Formula & Space group & System & Functional & Remark & Result \\
\hline
Ru(0001) (clean surface) & - & inhibitor layer of butyltrihydroxysilane (bound by Si(nBu)(OH)3 → SiC4H11O3* + ½ H2), 1.57 nm² surface unit cell, packing density 0.6 molecules/nm² & r2SCAN+rVV10 & - & Φ 4.59 eV \\
an adlayer of iPr-amd on Co/Si-terminated CoSi2(110) & - & 1.62 nm² cell, iPr-amd: N,N'-diisopropylacetamidinate & rev-vdW-DF2 & a forced packing, past saturation & Φ at 2.5 adsorbates per nm² 2.79 eV; average QTAIM (Bader) charge per adsorbate at 2.5 nm⁻² -0.77 e \\
AlCo & Pm$\bar{3}$m & free-standing [110] NW (diameter 1.31 nm), Al$_{24}$Co$_{24}$ per period, 48 atoms in total & RPBE on rescaled PBEsol geometries & this method missed its lab check on elements' work functions & work function Φ 4.21 eV \\
AlNi & Pm$\bar{3}$m & unsupported (100) film with a thickness of 0.72 nm, made, 5 atomic planes thick, aluminum outermost on each side & r²SCAN & this method missed its lab check on elements' work functions & work function Φ 3.94 eV \\